Calculated properties

## gaseous BaH2, name: barium dihydride
ωB97M-V//ωB97X-D3(BJ) results
Ba 6s weight in the excess-electron MO of the relaxed anion: 48 %
H 1s weight in the excess-electron MO of the relaxed anion: 9 %
excess-electron orbital weight outside the occupied free-atom shells (relaxed anion): 43 %
RMS radius of the excess-electron orbital in the relaxed anion: 3.7 Å